Simulation summary

Q: What does r²SCAN+rVV10 give for Sn3Te4 (space group R-3m)?
A: The theoretical bandgap energy is 0.0 eV.

Q: What does r²SCAN+rVV10 give for ZrTaC2 (space group R-3m)?
A: The enthalpy of formation is -0.9 eV/atom.

Task: estimate the r²SCAN, from the Fermi surface result for U2ScNi9 (space group R3m).
Answer: average plasma frequency 1.05 eV

Task: estimate the r2SCAN result for the (101) surface of Sr16CrSi7O32 (space group P1).
Answer: surface energy σ 1.0 J m-2

Task: estimate the r2SCAN result for Ni4Ir3 (space group I4/mmm).
Answer: B0 258 GPa

Q: What does r2SCAN give for MgAg3In3 (space group Ia-3d)?
A: The B0 is 64 GPa.

Task: estimate the r2SCAN result for Zr6PdBi2 (space group P-62m).
Answer: density 8.69 g/cm³, energy relative to competing phases -30 meV atom⁻¹, cohesive energy of the solid 5.23 eV/atom and DOS at EF 0.65 per eV per atom

Q: What does r2SCAN give for K2U7O22 (space group Pbam)?
A: The volumetric swelling on lithium uptake is -0.1 %, the average open-circuit voltage (OCV) for Li insertion is 2.78 V, the average binding energy of interstitial Li is 2.78 eV, the number of Li atoms inserted per formula unit is 1 and the ΔE vs. competing phases (Li-filled host) is 22 meV atom⁻¹.

Task: estimate the r²SCAN+rVV10 result for Pd6S (space group P-31c).
Answer: density 10.54 g/cm³, energy relative to competing phases 12 meV atom⁻¹, cohesive energy of the solid 4.40 eV/atom and DOS at EF 0.58 per eV per atom

Q: What does r2SCAN give for Sc15PdGe32 (space group Cm)?
A: The magnetization M is 0.0 Bohr magnetons per atom.

Task: estimate the r2SCAN result for Ag18PdN6Se5O18 (space group P1).
Answer: volume per atom 15 Å³/atom

Q: What does r²SCAN+rVV10 give for the (010) surface plane of wurtz-stannite Li2CdGeS4?
A: The electron affinity (semilocal DFT) is 3.44 eV and the semilocal ionisation potential IP = E_vac − EV is 6.27 eV.

Task: estimate the r²SCAN+rVV10 result for Th2OsI (space group R-3m).
Answer: G-modulus 16 GPa and tensile modulus 45 GPa

Q: What does r2SCAN give for the (10-10) surface of WC-type ZrSe (space group P-6m2)?
A: The surface energy σ is 1.5 J m-2.

Q: What does r²SCAN+rVV10 give for Li4ZrO4 (space group Cmcm)?
A: The volume per atom is 10 Å³/atom.

Task: estimate the HSE06 result for CaGe2O5 (space group P-1).
Answer: theoretical bandgap energy 4.6 eV

Task: estimate the r2SCAN result for the point defect V_Pt^{×} in AcPt2In (space group Pnma) (in the platinum-rich limit).
Answer: E_form 1.6 eV

Task: estimate the HSE06+D3 result for Cd2Sn2As3P (space group C2).
Answer: magnetization M 0.0 Bohr magnetons per atom

Task: estimate the HSE06 result for Ba3SrHfO6 (space group R-3c).
Answer: volume per atom 18 Å³/atom

Q: What does r2SCAN give for GaMoN2 (space group P63mc)?
A: The magnetization M is 0.0 Bohr magnetons per atom.

Q: What does r2SCAN give for Mo2CuAl5 (space group P4/mmm)?
A: The resistivity–MFP product is 62.0 10⁻¹⁶ Ω m², the minimum ρλ over the transport axes is 40.8 10⁻¹⁶ Ω m², the ρ × λ (worst-case axis) is 83.9 10⁻¹⁶ Ω m² and the spin polarization of the current (negative for minority spin) is 0.00 %.

Task: estimate the r2SCAN result for Co13Pt3 (space group P-6m2).
Answer: elongation of the Wulff shape 1, equilibrium crystal shape (ECS) flatness 1.04, fraction of the Wulff shape covered by the predominant {hkl} family 28 %, mean surface energy of the equilibrium morphology 2.20 J m-2, formation energy E_f of 5 nm NPs 0.153 eV/atom and sphericity (Wulff construction) 0.96

Task: estimate the r2SCAN result for the (010) surface plane of Hf3ZnN (space group Cmcm).
Answer: surface energy σ 2.2 J m-2

Task: estimate the r2SCAN result for ZrOsSi (space group Pnma).
Answer: surface energy γ of the lowest-energy face in its most stable termination 2.14 J m-2